Computed values

* alpha-CuAlBr4 (P-42c, No. 112), (101)-oriented surface, 15.0 Å film: HSE06 hybrid DFT surface energy 0.04 J/m2
* Cr5Fe3 (Cmmm), (010) surface, 5.9 Å film: DFT (PBEsol) (remark: doubtful) surface energy 3.33 J/m2
* SrCa2Zn2Si2 (R-3m, No. 166), (11-20)-oriented surface, 4.2 Å film: r2SCAN+SOC (remark: doubtful: it includes the strain energy of another functional's geometry) surface energy 0.90 J/m2
* Mn4GaAl5 (C2/m, No. 12), (100)-oriented surface, 5.9 Å film: r2SCAN meta-GGA surface energy 1.66 J/m2
* Ca4AuAgN2 (Amm2, No. 38), (010)-oriented surface, 5.3 Å film: HSE06 hybrid DFT (remark: doubtful: it includes the strain energy of another functional's geometry) surface energy 1.21 J/m2
* Ti3Ru2 (P4/mmm, No. 123), (110)-oriented surface, 8.6 Å film: r2SCAN+D3(BJ)-ATM (remark: doubtful: it includes the strain energy of another functional's geometry) surface energy 2.73 J/m2
* Mn4CuO8 (C2/m, No. 12), (100)-oriented surface, 11.3 Å film: DFT (PBEsol) surface energy 1.23 J/m2
* YAgAl4Ge2 (R-3m, No. 166), (11-20)-oriented surface, 6.3 Å film: r2SCAN meta-GGA surface energy 1.06 J/m2
* RhIn2 (Fm-3m, No. 225), (111)-oriented surface, 7.2 Å film: r2SCAN+SOC surface energy 0.95 J/m2
* ZrNbN (P4/nmm), (110) surface, 9.3 Å film: DFT (PBEsol) surface energy 1.97 J/m2
* Y3PSb2 (I4/mmm, No. 139), (100)-oriented surface, 8.4 Å film: r2SCAN meta-GGA surface energy 1.13 J/m2
* ZrNiCuAl (P-6m2, No. 187), (11-20)-oriented surface, 4.1 Å film: MACE-MPA-0 (machine-learned potential) surface energy 1.77 J/m2
* Ti2RhSi2 (C2/m), (100) surface, 8.6 Å film: DFT (PBEsol) surface energy 2.33 J/m2
* HfTa4Si3 (I4/mcm, No. 140), (101)-oriented surface, 9.0 Å film: PET-OMat-S (machine-learned potential) surface energy 1.92 J/m2
* CaMgIn (P4/nmm, No. 129), (100)-oriented surface, 4.4 Å film: DFT (PBEsol) surface energy 0.77 J/m2
* NiSbO2 (C222_1, No. 20), (010)-oriented surface, 8.4 Å film: PET-OMat-S (machine-learned potential) surface energy 1.21 J/m2